Calculated properties

We ran RPBE//r²SCAN+rVV10 on the reaction 1/2 H2(g) → H(surface) on Cu(100) slab, initially bare, with H surface coverage of 3.9 atoms per square nanometre (1.01 nm² surface cell) (remark: r2SCAN+rVV10 missed its lab check) and found that its ΔE<sub>r</sub> averaged over coverage from 0 to this value is 0.02 eV and its ΔE<sub>r</sub> averaged over the coverage interval starting at 1.0 nm⁻² and ending at this coverage is 0.01 eV.
When the reaction H(surface) + 1/2 I2(g) → I(surface) + 1/2 H2(g) on Si0.5Ge0.5(100)-(2×1), with one H on each dimer atom, after replacing 0.8 H per nm² by I (1.23 nm² cell) is calculated with HSE06//r²SCAN+rVV10 (remark: r2SCAN+rVV10 missed its lab check on metals; one random arrangement of the alloy), the ΔE<sub>r</sub> averaged over coverage from 0 to this value is -0.87 eV.